Calculated properties

| Compound | Symmetry | System | Method | Remark | Result |
|---|---|---|---|---|---|
| GaAl7P2As6 | Pm | -2% biaxial strain in the (100) plane | PET-MAD-S 1.6+D3(BJ) (machine-learned potential) | - | ΔE vs. the undeformed cell 7.258 meV per atom; average in-plane stress (tensile positive) -2.731 GPa |
| Pt7Cu | Fm-3m | +2% biaxial strain in the (001) plane | GFN1-xTB (tight binding) | - | ΔE vs. the undeformed cell 5.099 meV per atom; average in-plane stress (tensile positive) 1.891 GPa |
| VCu2NaS4 | P-42m | +2.4% uniaxial strain along [110], other dimensions held | DFT (PBEsol) | - | ΔE vs. the undeformed cell 2.361 meV per atom; axial stress under uniaxial loading (tensile positive) 1.440 GPa |
| MgSiO3 | P21/c | +1% biaxial strain in the (100) plane | DFT (PBEsol) | - | ΔE vs. the undeformed cell 1.129 meV per atom; average in-plane stress (tensile positive) 1.670 GPa |
| Ge7Si | P-4m2 | +2% uniaxial strain along [100], other dimensions held | PET-OMAD-S (machine-learned potential) | - | ΔE vs. the undeformed cell 3.449 meV per atom; axial stress under uniaxial loading (tensile positive) 2.408 GPa |
| scheelite gadolinium niobate | - | +2.4% biaxial strain in the (001) plane | CHGNet 0.3.0 (machine-learned potential) | - | ΔE vs. the undeformed cell 9.958 meV per atom; average in-plane stress (tensile positive) 4.901 GPa |
| BiInAu3 | P3m1 | +3% biaxial strain in the (0001) plane, other dimensions held | WC | doubtful | ΔE vs. the undeformed cell 23.99 meV per atom |
| Sn3Ge2Si | P3m1 | -0.75% biaxial strain in the (0001) plane | MACE-MPA-0 (machine-learned potential) | - | ΔE vs. the undeformed cell 0.782 meV per atom; average in-plane stress (tensile positive) -0.591 GPa |
| Fe2Sb3 | R-3c | +1.5% biaxial strain in the (0001) plane | SevenNet-0 (machine-learned potential) | doubtful: it relaxed to a cell whose proportions differ from the given one's by over 8% | ΔE vs. the undeformed cell 1.923 meV per atom; average in-plane stress (tensile positive) 1.050 GPa |
| Mg3Hg2SSe4 | R3m | +2.4% uniaxial strain along [0001] | DFT (PBEsol) | - | ΔE vs. the undeformed cell 2.737 meV per atom; axial stress under uniaxial loading (tensile positive) 1.428 GPa |
| Cu4Pt3 | R3m | +1% biaxial strain in the (0001) plane | PET-OMat-S (machine-learned potential) | - | ΔE vs. the undeformed cell 2.751 meV per atom; average in-plane stress (tensile positive) 3.138 GPa |
| Ga2Mo | P6222 | +0.75% biaxial strain in the (0001) plane | PET-OMat-S (machine-learned potential) | - | ΔE vs. the undeformed cell 1.706 meV per atom; average in-plane stress (tensile positive) 2.003 GPa |
| PtIr7 | Fmm2 | +3% uniaxial strain along [001], other dimensions held | PET-OMAD-S (machine-learned potential) | - | ΔE vs. the undeformed cell 20.89 meV per atom; axial stress under uniaxial loading (tensile positive) 14.78 GPa |
| Fe3PdNi12 | P4/mmm | +3% shear strain between [001] and [110] | PET-OMat-S (machine-learned potential) | - | ΔE vs. the undeformed cell 3.930 meV per atom; σ_shear 3.735 GPa |
| NiCr3 | Pm-3n | -0.5% biaxial strain in the (001) plane | PET-OMat-S (machine-learned potential) | - | ΔE vs. the undeformed cell 0.796 meV per atom; average in-plane stress (tensile positive) -2.219 GPa |
| W5V3 | Im-3m | +1.2% uniaxial strain along [111] | r2SCAN meta-GGA | doubtful | ΔE vs. the undeformed cell 1.478 meV per atom |
| Sr3Sc2O6 | I4/mmm | +2.25% shear strain between [100] and [001] | rigid-ion Morse (force field) | - | ΔE vs. the undeformed cell 0.810 meV per atom; σ_shear 0.745 GPa |
| wurtzite manganese telluride | - | +2% biaxial strain in the (10-10) plane, other dimensions held | SevenNet-0 (machine-learned potential) | not the ground state | ΔE vs. the undeformed cell 5.917 meV per atom; average in-plane stress (tensile positive) 1.446 GPa |
| Te2SeSO8 | Cm | +1% uniaxial strain along [010], other dimensions held | DFT (PBEsol) | - | ΔE vs. the undeformed cell 0.867 meV per atom; axial stress under uniaxial loading (tensile positive) 2.233 GPa |
| In4AgCo2Ti4 | P2/m | -1.2% biaxial strain in the (001) plane | DFT (PBEsol) | - | ΔE vs. the undeformed cell 3.136 meV per atom; average in-plane stress (tensile positive) -2.379 GPa |
| PdPtCu2O4 | P2/m | -1% uniaxial strain along [001] | MACE-MPA-0 (machine-learned potential) | - | ΔE vs. the undeformed cell 0.518 meV per atom; axial stress under uniaxial loading (tensile positive) -1.455 GPa |
| ZrSc4N5 | I4/m | +1% biaxial strain in the (100) plane, other dimensions held | PET-MAD-S 1.6 (machine-learned potential) | - | ΔE vs. the undeformed cell 3.574 meV per atom; average in-plane stress (tensile positive) 4.920 GPa |
| In2CaSiO6 | Cc | -1.2% biaxial strain in the (001) plane | PET-OMAD-S (machine-learned potential) | - | ΔE vs. the undeformed cell 2.026 meV per atom; average in-plane stress (tensile positive) -2.128 GPa |
| AuSr2LiO4 | P4/mmm | +1% biaxial strain in the (001) plane | SevenNet-0 (machine-learned potential) | - | ΔE vs. the undeformed cell 2.268 meV per atom; average in-plane stress (tensile positive) 2.489 GPa |